Computed values

DFT (r2SCAN) predicts that orthorhombic titanium vanadium boride TiV$_{2}$B$_{4}$ in Immm has a formation energy per atom of -1.0 eV/atom.
DFT (r2SCAN) predicts that monoclinic silver platinum oxide Ag$_{2}$PtO$_{4}$ in C2/m has a formation energy per atom of -0.3 eV/atom.